DFT results

Si(111), with one Cl on each top Si atom, etch step (*Si)SiCl3 + *Si-Cl → *Si-*Si + SiCl4(g), where the two that stay were already bonded before the step (SiCl4 leaving, with a neighbour's Cl; once the site has reacted with 2 HCl), 1.15 nm² cell
functional: HSE06-D3(BJ)//r2SCAN+rVV10
remark: not checked against measurements; includes the strain of a crowded layer
reaction energy to separated products at the most favorable site found: 0.13 eV
reaction energy to the adsorbed products, before desorption: -0.53 eV

CH₃OH* → CH₃* + OH* on CO/Rh(111) (CO precoverage = 9.9 nm⁻²), 1.01 nm² cell
functional: rev-vdW-DF2
remark: not checked against measurements
reaction energy with each species adsorbed separately: 0.65 eV

loss of one H atom from adsorbed CH₂C to the Ru(10-15) surface, leaving CHC* and H*
functional: rev-vdW-DF2
remark: not checked against measurements
reaction energy with each species adsorbed separately: -0.49 eV

Rh(C₂H₄)₂* fragmentation step giving Rh(C₂H₄)* + C₂H₄* on a RhAl(110) slab with an Al/Rh mixed termination
functional: r2SCAN+rVV10//rev-vdW-DF2
remark: this method puts whole depositions too far uphill
reaction energy with each species adsorbed separately: 0.01 eV

*SiH₂Br → *SiH₂ + *Br on NbSi₂(10-12) (Si-terminated)
functional: r2SCAN+rVV10//rev-vdW-DF2
remark: not checked against measurements
reaction energy with each species adsorbed separately: -0.63 eV

hydrogenated amorphous SiCN with 39 atomic percent hydrogen (simulated as Si₃₆N₂₂C₂₈H₅₄), reaction Si-C + HBr → Si-Br + H-C of one molecule with one Si-C bond, at one 1.92 Å bond picked for a low transition state, with the attacked Si bonded to 2 N and 2 C, and the leaving C to 1 H and 3 Si at angles of 93°, 102° and 146° to the bond
functional: rev-vdW-DF2 on r2SCAN+rVV10 geometries
remark: the same calculation in r2SCAN+rVV10 missed its lab check on reaction energies; the glass is a bond-switching model
energy of reaction from the separated gas molecule and glass, negative when energetically favored: -0.81 eV

step in which adsorbed CCH₂CH₂C and adsorbed O react to give adsorbed CCH₂CHC and adsorbed OH on Ir(111)
functional: rev-vdW-DF2
remark: not checked against measurements
reaction energy with each species adsorbed separately: 0.54 eV

reaction SiH4* → SiH3* + H* on Ni/Si-terminated NiSi(111) precovered with 1.9 acac per nm², 1.54 nm² cell, acac: acetylacetonate
functional: optB88-vdW//rev-vdW-DF2
remark: not checked against measurements
reaction energy with each species adsorbed separately: -0.98 eV

*CH₂CHNH₂ → *CHCHNH₂ + *H on NiSi₂(111) (Si-terminated)
functional: RPBE//rev-vdW-DF2
remark: not checked against measurements
reaction energy with each species adsorbed separately: -0.06 eV

GaN(11-20) surface without adsorbates, reaction Ge (adatom) + Ga (top layer) → Ge (top layer) + Ga (adatom) (an adatom's exchange into the top layer), 1.14 nm² cell
functional: RPBE//r2SCAN+rVV10
remark: not checked against measurements
net energy change on reaction, ΔE: -0.52 eV

surface reaction PtF(ads) + H(ads) → Pt(ads) + HF(ads) on Si-terminated PtSi(011) (b < a < c setting)
functional: rev-vdW-DF2
remark: this method puts whole depositions too far uphill
reaction energy with each species adsorbed separately: 0.61 eV

CH₃CH(CH₂)CH₃* → CH₃C(CH₂)CH₃* + H* step on the Al-terminated γ-TiAl(110) slab
functional: r2SCAN+rVV10//rev-vdW-DF2
remark: not checked against measurements; the slab's lower magnetic state isn't used
reaction energy with each species adsorbed separately: -0.21 eV